Simulation summary

* SrLaCoFeO6 in R3: r2SCAN+U magnetic moment per atom 0.60 μ_B/atom
* silica in I4/mcm: r2SCAN+rVV10 heat of formation -2.61 eV per atom [lab value: SiO2 (α-tridymite): formation enthalpy = -909.06 kJ/mol (298 K)]
* copper(I) sulfide in Cmcm: HSE06 hybrid DFT calculated energy band gap 0.60 eV [lab value: Cu2S (γ): band gap = 1.26 eV (80 K, indirect, converted from CdS, transmission and reflection)]
* BaPd3Si2 in P6/mmm: r2SCAN meta-GGA cell volume per atom 18.8 Å^3/atom
* Rb3W2Br9 (rubidium tungsten bromide) in R3m: r2SCAN meta-GGA cell volume per atom 32.2 Å^3/atom
* K2(OH)Br in P21/m: r2SCAN meta-GGA density 2.54 g/cm^3, formation energy with respect to competing phases 3 meV per atom, atomization energy per atom 3.30 eV per atom
* U5Ga3N (uranium gallium nitride) in P63/mcm, spin polarisation off: r2SCAN meta-GGA density 13.62 g/cm^3, atomization energy per atom 4.70 eV per atom, density of states at the Fermi level 1.708 per eV per atom
* KAg3S2 (potassium silver sulfide) in C2/m: HSE06 hybrid DFT calculated energy band gap 1.09 eV
* Mn4Ni4PtGa intermetallic in R-3m: r2SCAN meta-GGA density 9.27 g/cm^3, formation energy with respect to competing phases 49 meV per atom, atomization energy per atom 4.38 eV per atom, density of states at the Fermi level 0.70 per eV per atom
* Rb2SiTeO6 in P-31c: HSE06 hybrid DFT calculated energy band gap 4.89 eV
* CaMgMnBi2 in P-3m1: HSE06 hybrid DFT heat of formation -0.58 eV per atom
* LiEuAs in P-62m: r2SCAN meta-GGA maximum magnetic moment on an individual atom 6.84 Bohr magnetons, magnetic polarization J 1.21 T, magnitude of the spin polarization at the Fermi level 100 %, energy of the lowest non-ferromagnetic order relative to the ferromagnetic state 14 meV per magnetic atom
* cubic Sr2NiOsO6: r2SCAN meta-GGA calculated energy band gap 0.00 eV
* Rb3AgC4 (rubidium silver carbide) in R-3m: DD-RSH-CAM with spin-orbit coupling calculated DD-RSH-CAM Eg(min. direct) − Eg(fundamental) 0.07 eV
* ZrNi2Be3 in P6/mmm: r2SCAN meta-GGA magnetic moment per atom 0.00 μ_B/atom
* Cs2NiSe4 (cesium nickel selenide) in C2/m: r2SCAN+rVV10 heat of formation -0.83 eV per atom